Calculated properties

BiLuBa<sub>2</sub>O<sub>6</sub> [R-3] was studied in r2SCAN0, where its mean atomic volume equals 15 Å^3/atom.
Within HSE06, In<sub>4</sub>Sb<sub>2</sub>Se<sub>9</sub> [P-3c1] is found to have a calculated minimum direct band gap of 1.14 eV, a ρ of 5.84 g/cm³ and a signed distance to the hull of all other phases (positive above) of 104 meV per atom.
Cu2CdSiS4 [I-42m] was studied in r2SCAN, where its ρ equals 4.31 g/cm³, its signed distance to the hull of all other phases (positive above) equals -16 meV per atom and its crystal binding energy relative to isolated atoms equals 3.81 eV atom⁻¹. In experiments on Cu2CdSiS4 (orthorhombic, Pmn21), the density is 4.27 g/cm³ (X-ray density).
Within vdW-DF3-opt2, Sn<sub>3</sub>Te<sub>4</sub> [R-3m] is found to have a magnetization M of 0.0 μB per atom.
Within r2SCAN, Cu<sub>2</sub>Sc [I4/mmm] (remark: metallic, and in good metals electrons carry most of the heat) is found to have an electronic part of the thermal conductivity at room temperature derived from the electrical resistivity via the W–F law of 58.00 W/(m·K), a Debye average elastic wave velocity (v<sub>m</sub>) of 2.93 km/s, a maximum sound velocity over all directions of 5.82 km/s, a lowest elastic wave velocity along any direction of 1.75 km/s, a characteristic acoustic impedance of the polycrystalline material of 33.2 MRayl and a Cahill minimum thermal conductivity κ<sub>min</sub> at room temperature of 0.87 W/(m·K).
Fe<sub>23</sub>O<sub>25</sub> [P-1] was studied in r2SCAN+U, where its elastic shear modulus equals 68 GPa and its elastic modulus equals 179 GPa. Experimentally, Fe0.92O (alloy, rock salt, Fm-3m) has a shear modulus of 46.1 GPa (298 K, Hill average of single-crystal constants, resonance).
LuNiO<sub>3</sub> (lutetium nickelate) [P2<sub>1</sub>/c] was studied in r2SCAN+U, where its incompressibility equals 201 GPa.
Within Boltzmann equation in the hybrid HSE06, Y<sub>2</sub>NS [R-3m] (remark: without scattering by electrons; metallic, and in good metals electrons carry most of the heat; the lattice part leaves out scattering by electrons, so may be too high) is found to have a ratio of maximum to minimum directional lattice thermal conductivity at room temperature from the Boltzmann transport equation with HSE06 of 1.00, a HSE06-BTE phonon thermal conductivity at room temperature, minimised over all directions of 17.43 W/(m·K), an average lattice thermal conductivity at room temperature from the Boltzmann transport equation (HSE06) of 17.47 W/(m·K) and a directionally averaged HSE06 κ<sub>L</sub> at room temperature with 20 nm grains of 5.2 W/(m·K).
Co<sub>2</sub>Sr<sub>3</sub>O<sub>6</sub> [C2/c] was studied in r2SCAN+U, where its ρ equals 5.69 g/cm³ and its signed distance to the hull of all other phases (positive above) equals -8 meV per atom.
Ga<sub>2</sub>Nb<sub>3</sub>TaC<sub>2</sub> [P3m1] was studied in r2SCAN, where its mean atomic volume equals 14 Å^3/atom.
Within r2SCAN+rVV10, CrNbGe [P-62m] is found to have an elastic shear modulus of 71 GPa and an elastic modulus of 182 GPa.
SnRh<sub>4</sub>Sb<sub>12</sub> [Im-3] was studied in r2SCAN, where its current spin polarization (I<sub>maj</sub> − I<sub>min</sub>)/(I<sub>maj</sub> + I<sub>min</sub>) equals 0.00 %, its minimum plasma frequency over all directions equals 2.86 eV, its largest principal plasma frequency equals 2.86 eV, its ρλ equals 32.1 10⁻¹⁶ Ω m², its ρλ figure of merit along the optimum axis equals 32.1 10⁻¹⁶ Ω m² and its ρλ along the worst axis equals 32.1 10⁻¹⁶ Ω m².
ZrAsTe [Immm] was studied in r2SCAN+D4, where its mean atomic volume equals 24 Å^3/atom.
the orthorhombic NiTiSi(210) surface [Pnma] (treated as non-magnetic) was studied in r2SCAN, where its E<sub>surf</sub> equals 2.2 J/m².
Within r2SCAN, at 300 K with vibrations, BaTi<sub>4</sub>O<sub>9</sub> (BT4) [Pmmn] is found to have a mean atomic volume at room temperature (r²SCAN, lattice vibrations included) of 12.60 Å^3/atom.
FeAl5 [I4/mcm] was studied in r2SCAN, where its mean atomic volume equals 16 Å^3/atom.